DFT results

Q: What does MACE-MPA-0 (machine-learned potential) give for Bi₄YIn₃O₁₂ [P1]?
A: The arithmetic mean of the Voigt and Reuss shear moduli is 41.32 GPa, the VRH Young's modulus is 105.9 GPa, the largest normal-mode wavenumber at the simulation cell's Brillouin-zone center is 536.7 cm^-1, the mixing enthalpy with respect to Pna21 BiInO₃ and Pna21 BiYO₃ is 3.667 meV per atom, the polycrystalline Poisson's ratio ν (Hill average) is 0.282 and the longitudinal wave velocity of the polycrystalline aggregate is 4.088 km s⁻¹.